DFT results

Formula	System	Method	Remark	Result
HfO2(-111) (monoclinic, hydroxylated, terminal OH 2.3/nm², bridging OH 2.3/nm²)	MoCl5 adsorbed on a full inhibitor layer of (dimethylamino)trimethylsilane (bound by SiMe3(NMe2) + H* → SiC3H9* + C2H7N; 3.1 per nm²), less one molecule per cell,, in-plane cell area 1.31 nm²	transition-state theory on optB88-vdW//r2SCAN+rVV10	not checked against measurements; the reference layer relaxed to a lower form; with estimated vibrations	Arrhenius E_des for intact molecular desorption at 400 °C 1.13 eV; log10(k_des/s⁻¹) for molecular desorption at 250 °C 8.2; log10(k_des/s⁻¹) for molecular desorption at 400 °C 10.7; log10(k_des/s⁻¹) for molecular desorption at 550 °C 12.2
native-oxide model for ruthenium consisting of a disordered RuO2 layer on Ru(0001) with 3.8 OH per square nanometre	reaction Ru(EtCp)2 → Ru(EtCp)* + EtCp* (Ru(EtCp)2 = bis(ethylcyclopentadienyl)ruthenium), in-plane cell area 1.57 nm²	r2SCAN+rVV10	not checked against measurements; one patch of a glass that a learned potential made	final-state energy with products adsorbed, relative to reactants at infinite separation 0.20 eV
clean TiN (100) facet	reaction RuCpEt(CO)2 → Ru(C5H5)Et(CO)* + CO* (RuCpEt(CO)2 = dicarbonyl(cyclopentadienyl)(ethyl)ruthenium), 10 Pa gas pressure, 1.16 nm² cell	transition-state theory on r2SCAN+rVV10	this method missed its lab check on sticking probabilities; with estimated vibrations	log10(ν / s⁻¹) of the reaction out of the adsorbed state at 250 °C 13.6; log10(k/s⁻¹) from the adsorbed state at 250 °C 2.8
clean Mo(110)	MoO2Cl2 adsorbed on a full inhibitor layer of CF3C2H4SH (bound by CF3C2H4SH → C3H4SF3* + ½ H2; 5.9 per nm²), in-plane cell area 1.54 nm²	r2SCAN+rVV10	it binds more strongly between the inhibitors	d(O_mol···F_inh), shortest 2.91 Å; z-position of the precursor Mo relative to the top heavy atom of the undisturbed layer 2.4 Å; Bader net charge of the adsorbate 0.01 e
clean W(110)	reaction MoO2Cl2 → MoO2Cl* + Cl* at a full inhibitor layer of ethanol (bound by EtOH → C2H5O* + ½ H2; 6.7 per nm²), 10 Pa gas pressure, 1.48 nm² cell	transition-state theory on r2SCAN+rVV10	not checked against measurements; from a constrained structure, not a true saddle; the adsorbed precursor is ionized, so this holds only at about one per cell; the inhibitors move aside, over an unknown barrier; the top may be a constrained point on the way into the layer; with estimated vibrations	log10(ν / s⁻¹) of the reaction out of the adsorbed state at 400 °C 12.2
amorphous SiO2 with 4.1 OH per nm²	reaction O-[C3H9Si]* + Y(MeCp)3 → O-Y(MeCp)2* + [C3H9Si]MeCp (Y(MeCp)3 = tris(methylcyclopentadienyl)yttrium) at a full inhibitor layer of (dimethylamino)trimethylsilane (bound by SiMe3(NMe2) + H* → SiC3H9* + C2H7N; 2.8 per nm²), 1.45 nm² cell	r2SCAN+rVV10	one patch of a glass that a learned potential made; the slab has a lower form	transition-state Si–C distance (reacting atoms) 2.22 Å; transition-state Y–O distance (reacting atoms) 2.51 Å; transition-state Si–O distance (reacting atoms) 1.99 Å; shortest reacting Y–C bond distance in the transition-state structure, of 5 2.65 Å; maximum reacting Y-C separation at the transition state among 5 3.25 Å
a-Al2O3 surface covered with fluorine at 7.2 atoms/nm²	reaction F* + HfCl4 → Cl* + HfFCl3 at a full inhibitor layer of aniline (bound by aniline → aniline*; 0.9 per nm²), in-plane cell area 1.11 nm²	r2SCAN+rVV10	not checked against measurements; one patch of a glass that a learned potential made; the slab has a lower form	apparent activation energy relative to the separated reactants -1.21 eV; barrier height measured from the adsorbed state 0.23 eV; change in transition-state energy on inhibition, inhibited minus uninhibited, most favourable site on each surface -0.48 eV; reaction energy from the separated reactants to the separated products 0.01 eV
clean Ru(0001)	reaction RuO4 → RuO3* + O* at a full inhibitor layer of ethanethiol (bound by EtSH → C2H5S* + ½ H2; 6.3 per nm²), 10 Pa gas pressure, 1.57 nm² cell	transition-state theory on optB88-vdW//r2SCAN+rVV10	not checked against measurements; each molecule is taken to wait as the bound ion; from a constrained structure, not a true saddle; the inhibitors move aside, over an unknown barrier; the rate leaves out the wait in a deeper state, so may be far too fast; the top may be a constrained point on the way into the layer; with estimated vibrations	log10 of the reaction probability at 250 °C -1.5
Si0.5Ge0.5(100)-(2×1) slab with one H adsorbed on each atom of the surface dimers	bis(ethylcyclopentadienyl)ruthenium adsorbed, in-plane cell area 1.22 nm²	rev-vdW-DF2//r2SCAN+rVV10	not checked against measurements; one random arrangement of the alloy	molecular E_ads, negative for exothermic adsorption -0.62 eV
clean Cu(110)	reaction Hf(NMe2)4 → C8H23HfN4* + H* (by C-H scission; Hf(NMe2)4 = tetrakis(dimethylamido)hafnium) at a full inhibitor layer of aniline (bound by aniline → C6H6N* + ½ H2; 3.7 per nm²), less one molecule per cell,, 10 Pa gas pressure, 1.08 nm² cell	transition-state theory on r2SCAN+rVV10	not checked against measurements; with estimated vibrations	Ea(from adsorbed state, 250 °C) in the Arrhenius rate law 0.77 eV; log10(ν / s⁻¹) of the reaction out of the adsorbed state at 250 °C 13.1; log10(k/s⁻¹) from the adsorbed state at 250 °C 5.7; log10(k_rev/s⁻¹) at 250 °C 12.4; log10 of the reaction probability at 250 °C -1.6
amorphous WO3 with 4.1 OH per nm² (a model of tungsten's native oxide), carrying the product of O-H* + Ru(EtCp)(NC4H4) → O-Ru(EtCp)* + pyrrole	H2 adsorbed, 10 Pa gas pressure, 1.46 nm² cell	transition-state theory on HSE06-D3(BJ)//r2SCAN+rVV10	not checked against measurements; includes a rearrangement of the surface; one patch of a glass that a learned potential made; the reference surface relaxed to a lower form	log₁₀ of the equilibrium fractional surface coverage of the undissociated molecule at 250 °C, reactions excluded -5.1
non-crystalline Si3N4 with 4.3 surface NH2 and 4.3 surface NH per square nanometer	reaction NH2* + HexSH → C6H13S* + NH3 (HexSH = hexanethiol), in-plane cell area 1.16 nm²	r2SCAN+rVV10	not checked against measurements; its edge-sharing tetrahedra may be unusually reactive; one patch of a glass that a learned potential made; the slab has a lower form	final-state energy with products adsorbed, relative to reactants at infinite separation -0.92 eV; E_des of the gaseous product 0.55 eV